Formula; Space group; System; Method; Remark; Surface energy [J m⁻²]
Au2NiMg4; R-3m, No. 166; (10-10) face, 3.9 Å slab; rMS-RPBEl; doubtful: it includes the strain energy of another functional's geometry; 1.1